Calculated properties

formula & system & method & remark & shortest bond length Pt-Pt [Å] & longest bond length Pt-Pt [Å] & bond length Pt-Si (to the adsorbate) [Å] \\
\hline
bare Pt(111) & surface Pt atom (bonded to 9 Pt, and to Si of the adsorbate; 0.2 Å above the adsorbate-free surface's top heavy atom; one of 2 alike) beside the adsorbed product of the step SiMe3* → SiMe2* + Me* (earlier: SiMe3(NMe2) dissociates at its bond to NMe2), coverage 0.94 per nm² & r2SCAN+rVV10 & the program warned about the relaxation's electronic state; the product may have lower forms & 2.77 & 2.94 & 2.32 \\